formula	space group	functional	result
Ta₁₆CuGe₄C₈Se₈	R3m	r2SCAN	density 11.17 g/cm³; energy above competing phases 20 meV/atom; cohesive energy 6.86 eV/atom; states at Fermi level 0.26 per eV per atom
CaBiZnO₂(AsO₄)	Pnma	r2SCAN	density 5.70 g/cm³; energy above competing phases 26 meV/atom; cohesive energy 4.49 eV/atom
Mg₆SbAsN₂	P4/mmm	r2SCAN+rVV10	density 3.96 g/cm³; energy above competing phases 4 meV/atom; cohesive energy 3.48 eV/atom
HfZrCN	P4/nmm	r2SCAN	density 9.98 g/cm³; energy above competing phases 7 meV/atom; cohesive energy 7.68 eV/atom; states at Fermi level 0.17 per eV per atom
ZrGeSi	Cmcm	r2SCAN	density 6.06 g/cm³; cohesive energy 5.37 eV/atom; states at Fermi level 0.215 per eV per atom
CdCN₂	R-3m	r2SCAN	density 4.80 g/cm³; energy above competing phases -12 meV/atom; cohesive energy 4.58 eV/atom
Sb₃Te₂S	P-3m1	r2SCAN+rVV10	density 5.96 g/cm³; energy above competing phases 10 meV/atom; cohesive energy 2.90 eV/atom; states at Fermi level 0.00 per eV per atom
CaTb₂S₄	I-42d	r2SCAN	density 5.46 g/cm³; energy above competing phases 26 meV/atom
AgAu5	R32	r2SCAN	density 17.27 g/cm³; cohesive energy 3.36 eV/atom; states at Fermi level 0.278 per eV per atom
BaNi2AsP	I4mm	r2SCAN	density 6.24 g/cm³; energy above competing phases 66 meV/atom; cohesive energy 4.33 eV/atom; states at Fermi level 0.69 per eV per atom
Ac₄Ga₂AsN₅	C2/c	r2SCAN+rVV10	density 8.52 g/cm³; energy above competing phases 158 meV/atom; cohesive energy 5.15 eV/atom
Ti₃GeO₈	C222	r2SCAN	density 4.26 g/cm³; energy above competing phases 30 meV/atom; cohesive energy 6.31 eV/atom
Cd3O2S	Cc	r2SCAN	density 5.91 g/cm³; energy above competing phases 88 meV/atom; cohesive energy 2.99 eV/atom
MgSiN	P-3m1	r2SCAN	density 2.72 g/cm³; energy above competing phases 233 meV/atom; cohesive energy 4.45 eV/atom; states at Fermi level 0.09 per eV per atom
Sc₇HfV₇O₂₈(CO₄)	Fmm2	HSE06	density 4.18 g/cm³; energy above competing phases 28 meV/atom
B19 WIr	-	r2SCAN	density 21.02 g/cm³; energy above competing phases -26 meV/atom; cohesive energy 7.84 eV/atom; states at Fermi level 0.59 per eV per atom